Computed values

Formula, Symmetry, Functional, Remark, Excess enthalpy over a mechanical mixture of Cm Al₆P₂As₃Sb and Cm In₆P₂As₃Sb [meV per atom]
triclinic Al₂In₄P₂As₃Sb, P1, HSE, doubtful: it includes the strain energy of another functional's geometry, -1.848